Computed values

With r2SCAN meta-GGA, we obtain for CuGaTeSe (#25) an energy of formation of -0.43 eV/atom.

With r2SCAN meta-GGA, we obtain for ScPb (P4/mmm) an energy of formation of -0.43 eV/atom.

With r2SCAN+rVV10, we obtain for AgAsS2 (#148) an energy of formation of -0.18 eV/atom.

With r2SCAN meta-GGA, we obtain for Na2CdIn (#216) an energy of formation of -0.20 eV/atom.

With r2SCANh, we obtain for AgCd2AlS4 (#121) an energy of formation of -0.90 eV/atom.

Calculations on SrCaGe (#62) with HSEsol yield an energy of formation of -0.68 eV/atom.

Calculations on HgZnSeS (#160) with r2SCAN meta-GGA yield an energy of formation of -0.52 eV/atom.

Calculations on HfNbB4 (Immm) with r2SCAN meta-GGA yield an energy of formation of -0.93 eV/atom.

With r2SCAN+rVV10, we obtain for alpha-dicobalt silicide an energy of formation of -0.33 eV/atom. In experiments on it, the formation enthalpy is -0.399 eV/atom (Co2Si type, orthorhombic).

Calculations on Sc4GeTe3 (#65) with r2SCAN+rVV10 yield an energy of formation of -1.28 eV/atom.

Calculations on ordered Sc0.5Ga0.5N (#26) with r2SCAN meta-GGA yield an energy of formation of -1.22 eV/atom.

Calculations on Ba3Sn2O7 (#139) with r2SCANh yield an energy of formation of -2.55 eV/atom.